Computed values

r2SCAN+rVV10 gives NaEu2Te3 [C2/c] a ⟨q_Bader⟩(Na) of 0.85 e, a ⟨q_Bader⟩(Eu) of 1.54 e and a ⟨q_Bader⟩(Te) of -1.31 e. DFT-r2SCAN predicts that filled skutterudite LaRu₄P₁₂ has a ⟨q_Bader⟩(La) of 1.71 e, a ⟨q_Bader⟩(Ru) of 0.06 e and a ⟨q_Bader⟩(P) of -0.16 e. r2SCAN+rVV10 gives BiICl4 [C2/c] a ⟨q_Bader⟩(Bi) of 1.74 e, a ⟨q_Bader⟩(I) of 0.36 e and a ⟨q_Bader⟩(Cl) of -0.52 e. DFT-r2SCAN predicts that Ag₃Ga [Imm2, no. 44] has a ⟨q_Bader⟩(Ag) of -0.08 e and a ⟨q_Bader⟩(Ga) of 0.24 e. DFT-r2SCAN predicts that Ca₄Pd₃ [R-3m, no. 166] has a ⟨q_Bader⟩(Ca) of 1.30 e and a ⟨q_Bader⟩(Pd) of -1.73 e. DFT-r2SCAN gives Cu₁₁Ga₉ [P2/m, no. 10] a ⟨q_Bader⟩(Cu) of -0.19 e and a ⟨q_Bader⟩(Ga) of 0.23 e. DFT-r2SCAN predicts that MnPd₆As [P4/mmm, no. 123] has a ⟨q_Bader⟩(Mn) of 0.97 e, a ⟨q_Bader⟩(Pd) of -0.19 e and a ⟨q_Bader⟩(As) of 0.19 e. r2SCAN+rVV10 gives Gd6BCl12 [R-3] a ⟨q_Bader⟩(Gd) of 1.86 e, a ⟨q_Bader⟩(B) of -2.28 e and a ⟨q_Bader⟩(Cl) of -0.74 e. DFT-r2SCAN gives BeSnAsP [Cc, no. 9] a ⟨q_Bader⟩(Be) of 1.59 e, a ⟨q_Bader⟩(Sn) of 0.91 e, a ⟨q_Bader⟩(As) of -1.15 e and a ⟨q_Bader⟩(P) of -1.34 e. r2SCAN+U gives U₂ClF₆ [C2/m, no. 12] a ⟨q_Bader⟩(U) of 2.66 e, a ⟨q_Bader⟩(Cl) of -0.66 e and a ⟨q_Bader⟩(F) of -0.78 e. DFT-r2SCAN predicts that YMgCuIn [F-43m] has a ⟨q_Bader⟩(Y) of 1.48 e, a ⟨q_Bader⟩(Mg) of 1.51 e, a ⟨q_Bader⟩(Cu) of -1.25 e and a ⟨q_Bader⟩(In) of -1.74 e. DFT-r2SCAN gives B33 HfPt [Cmcm, no. 63] a ⟨q_Bader⟩(Hf) of 1.85 e and a ⟨q_Bader⟩(Pt) of -1.85 e.